Calculated properties

formula	symmetry	case	functional	remark	result
Hf3N	R-3c	titanium substitutional on hafnium, 1/24 substitution	r²SCAN+SOC	doubtful: it includes the strain energy of another functional's geometry	substitution energy E_sub 0.14 eV
Zr6RhAl2	P-62m	neutral zirconium on the aluminum site, 27-atom host supercell, chemical potentials taken from the elemental phases	GGA-PBEsol	-	E_form 1.29 eV
V2Pt3Zn	P4/mmm	(110)-oriented surface, 7.7 Å thick film	PET-OMat-S (machine-learned potential)	-	surface formation energy 2.23 J m⁻²
Pd19PtAl8	C2	-	r²SCAN	-	near-Fermi-level density of states (DOS, window half-width ≈ 0.4 eV) 0.338 states/eV per atom
Cd3S2Te	P63mc	(10-10) surface, 11.1 Å film	DFT-LDA	-	ionization energy 5.36 eV
cubic ruthenium diselenide	-	(001)-oriented surface, 9.0 Å thick film	AM05	doubtful: it includes the strain energy of another functional's geometry	surface formation energy 1.13 J m⁻²
SrZrO3	Pnma	Ag substituting for Zr, 1 in 8	optB86b-vdW	doubtful	net μ_spin per cell 0.031 μB; largest on-site spin moment 0.010 μB
Y2ScIn2	P4/mbm	-	BEEF-vdW	doubtful: it includes the strain energy of another functional's geometry	E_form -0.36 eV per atom
CdSnS2	P63mc	(11-20) surface, 6.0 Å film	HISS	-	conduction band minimum below the vacuum level 3.01 eV
ordered SnS0.5Se0.5	R3m	-	HSE	-	calculated widest band gap in the vicinity of the Fermi level 0.527 eV; calculated E_LUMO − E_HOMO 0.527 eV
Ti2Cr2C3	C2/m	-	GGA-PBEsol	-	minimum interatomic distance 1.918 Å
Ba2SnTe3	C2/c	(001)-oriented surface, 9.0 Å thick film	r²SCAN	-	conduction band minimum below the vacuum level 2.00 eV